Computed values

When Cl at the Σ5 (001) twist GB in fcc Rh (one solute per 0.72 nm² of boundary area) is calculated with RPBE (remark: only its sign in r2SCAN was checked against measurements), the free-surface minus interface segregation energy per solute atom (Rice-Wang, negative = embrittling), with the most stable site on either fracture surface is -3.52 eV.
When Sn in bcc Mo at the Σ = 3 symmetric tilt boundary, GB plane (111), rotation axis [1-10] (one solute per 0.69 nm² of boundary area) is calculated with r²SCAN (remark: only its sign was checked against measurements), the free-surface minus interface segregation energy per solute atom (Rice-Wang, negative = embrittling), with the solute at its as-cleaved surface site is -1.31 eV and the work of separation with solute minus that without, per area (solute not moved to another surface site after cleavage) is -0.31 J/m².
We ran RPBE on C solute at the Σ5(210)[001] STGB in fcc Cu (one solute per 0.86 nm² of boundary area) (remark: only its sign in r2SCAN was checked against measurements) and found that its free-surface minus interface segregation energy per solute atom (Rice-Wang, negative = embrittling), with the most stable site on either fracture surface is 0.03 eV.
We ran RPBE on W segregating to the (21-31) twin boundary of hexagonal close-packed Ru (one solute per 0.93 nm² of boundary area) (remark: only its sign in r2SCAN was checked against measurements) and found that its free-surface minus interface segregation energy per solute atom (Rice-Wang, negative = embrittling), with the most stable site on either fracture surface is -0.14 eV.
We ran GGA-PBEsol on hydrogen interstitial solute in the (112)[1-10] symmetric tilt grain boundary of the θ-CuAl2 phase (one solute per 0.83 nm² of boundary area) (remark: not checked against measurements; the fracture surfaces are metastable) and found that its free-surface minus interface segregation energy per solute atom (Rice-Wang, negative = embrittling), with the most stable site on either fracture surface is -0.63 eV.